| formula | space group | theory | result |
|---|---|---|---|
| CrPd$_{5}$Se | P4/mmm | DFT-r2SCAN | mean Bader charge (Cr) 1.00 e; mean Bader charge (Pd) -0.18 e; mean Bader charge (Se) -0.12 e |
| NiRuAs | F$\bar{4}$3m | DFT-r2SCAN | mean Bader charge (Ni) 0.15 e; mean Bader charge (Ru) -0.06 e; mean Bader charge (As) -0.09 e |
| Nb$_{6}$MoRu$_{5}$ | Immm | DFT-r2SCAN | mean Bader charge (Nb) 1.06 e; mean Bader charge (Mo) -0.54 e; mean Bader charge (Ru) -1.16 e |
| CaCe$_{2}$I$_{6}$ | C2/m | r2SCAN+rVV10 | mean Bader charge (Ca) 1.51 e; mean Bader charge (Ce) 1.40 e; mean Bader charge (I) -0.72 e |
| C$_{3}$H$_{20}$Cl$_{2}$N$_{2}$O$_{5}$Pt | P$\bar{1}$ | r2SCAN+rVV10 | mean Bader charge (N) -1.07 e; mean Bader charge (H) 0.34 e; mean Bader charge (Pt) 1.37 e; mean Bader charge (C) 0.29 e; mean Bader charge (O) -1.19 e; mean Bader charge (Cl) -0.47 e |
| Ca$_{8}$AuBi$_{5}$ | I$\bar{4}$ | r2SCAN+rVV10 | mean Bader charge (Ca) 1.38 e; mean Bader charge (Au) -1.22 e; mean Bader charge (Bi) -1.96 e |
| Pt$_{7}$In$_{3}$ | C2/m | DFT-r2SCAN | mean Bader charge (Pt) -0.46 e; mean Bader charge (In) 1.07 e |
| K2Na2SeS | P4mm | r2SCAN+rVV10 | mean Bader charge (K) 0.78 e; mean Bader charge (Na) 0.81 e; mean Bader charge (Se) -1.58 e; mean Bader charge (S) -1.61 e |
| Sr$_{2}$PdPtGa$_{4}$ | Amm2 | DFT-r2SCAN | mean Bader charge (Sr) 1.37 e; mean Bader charge (Pd) -1.11 e; mean Bader charge (Pt) -1.52 e; mean Bader charge (Ga) -0.03 e |
| Sr$_{3}$GaTi$_{2}$O$_{9}$ | P$\bar{3}$m1 | DFT-r2SCAN | mean Bader charge (Sr) 1.63 e; mean Bader charge (Ga) 2.03 e; mean Bader charge (Ti) 2.33 e; mean Bader charge (O) -1.29 e |
| B4 Ru4 U1 | I41/acd, #142 | DFT-r2SCAN | mean Bader charge (U) 1.73 e; mean Bader charge (Ru) -0.18 e; mean Bader charge (B) -0.26 e |
| YMnAl4 | Pmma | DFT-r2SCAN | mean Bader charge (Y) 1.52 e; mean Bader charge (Mn) -3.48 e; mean Bader charge (Al) 0.49 e |